| formula | case | functional | remark | distance from the emptied site to the nearest Sc (after relaxation) [Å] | distance from the emptied site to the nearest Al (after relaxation) [Å] |
|---|---|---|---|---|---|
| a shorted capacitor of wurtzite Al0.67Sc0.33N (0001) between Pt(111) electrodes | 8 cation planes thick, ordered alloy with zigzag chains of the rarer cation, fcc Pt strained to fit the film, abrupt single-domain model, polarized from bottom to top, with one N vacancy in the outermost layer at the top interface, one per 55 Å², neutral cell | r2SCAN+rVV10 | not checked against measurements | 2.33 | 2.59 |